First-principles data

Pt15TcS16 (C2/m) by r2SCAN => volume 17 A^3/atom
AgInZrF$_8$ (Cc, #9) by r2SCAN => magnetization M 0.0 μB per atom
Rb3YTeO6 (R-3c) by r2SCAN => shear modulus 27 GPa, elastic modulus (E) 69 GPa
Ba3Ag(PF6)8 (F222) by r2SCAN => formation energy -3.0 eV/atom
B$_3$S$_4$I (P3$_1$21, #152) by r2SCAN => formation energy -0.4 eV/atom
Rb$_4$Ca$_3$WO$_8$ (P6$_3$/mmc, #194) by HSE06 => computed band gap E$_g$ 3.6 eV
Pb$_2$MgZn$_7$Sn$_2$O$_8$ (P1, #1) by r2SCAN+rVV10 => formation energy -1.3 eV/atom
germanium oxide (GeO$_2$) (Pnma, #62) by the study of doping limits (r2SCAN, against HSE06's band edges) => E$_{pin}$(p-type) − E$_{VBM}$ 2.01 eV, E$_C$ − E$_F$ at the n-type doping limit -0.71 eV
La$_2$In$_3$Bi$_3$ (Pmmm, #47) by r2SCAN+rVV10 => ρ$_{calc}$ 8.98 g/cm³, E$_{hull}$ (compound itself excluded from the hull) 24 meV per atom, cohesive energy per atom 3.64 eV/atom, electronic density of states at the Fermi level N(E$_F$) 0.45 per eV per atom
Li$_2$Ca$_6$Mg$_3$ZrS$_{12}$ (C2, #5) by r2SCAN+rVV10 => formation energy -2.0 eV/atom
Li$_8$Sn$_{11}$OsBr$_{32}$ (C2/m, #12) by HSEsol => formation energy -1.0 eV/atom
Fe$_2$MnSi (P4$_2$/mmc, #131), (001) face by r2SCAN => surface energy σ 1.7 J m⁻²
PaS2Br (Cmcm) by r2SCAN+rVV10 => ρ$_{calc}$ 6.45 g/cm³, cohesive energy per atom 5.32 eV/atom
Sc2Ni21B6 (Fm-3m) by r2SCAN => highest magnetic moment on any atom 0.42 Bohr magnetons, magnetization 0.04 T, Fermi-level spin polarization magnitude 13 %, energy of the lowest non-ferromagnetic order relative to the ferromagnetic state 5 meV per magnetic atom
BaMg$_2$Bi$_2$ (I4/mmm, #139) by r2SCAN+rVV10 => shear modulus 17 GPa, elastic modulus (E) 45 GPa
MgBeS$_2$ (I-42d, #122) by r2SCANh => magnetization M 0.0 μB per atom
MoPtSi (Pnma) by r2SCAN => volume 14 A^3/atom
Ni$_4$GaP (Pmc2$_1$, #26), (001) face, treated as non-magnetic by r2SCAN => surface energy σ 1.7 J m⁻²
CaYbNi$_4$ (F-43m, #216) by r2SCAN => magnetization M 0.2 μB per atom
Sr$_2$Ag$_2$O$_5$ (P4$_2$/m, #84) by HSE06 => computed band gap E$_g$ 0.0 eV
Cd$_4$Ti$_8$N$_7$ (R-3m, #166) by r2SCAN => magnetization M 0.0 μB per atom
Na$_7$ZnAlSi$_3$O$_{12}$ (P1, #1) by r2SCAN => K$_0$ 74 GPa
BeAl2SiN4 (I-4), (110) surface by r2SCAN (remark: may be polar) => surface energy σ 2.9 J m⁻²
Y4Ta11ReO36 (P1) by r2SCANh => volume 12 A^3/atom